IrAl2 (Fm-3m), (111) slab
functional: DFT (r2SCAN)
surface formation energy: 1.36 J m⁻²

Al5C3N (P63/mmc), (10-10) slab
functional: DFT (r2SCAN)
surface formation energy: 1.76 J m⁻²

Ca3SnTe4 (Pm-3m), (100) surface
functional: DFT (r2SCAN)
surface formation energy: 0.32 J m⁻²

Sr4SiP4 (P-43n), (110) slab
functional: r2SCAN+rVV10
surface formation energy: 1.23 J m⁻²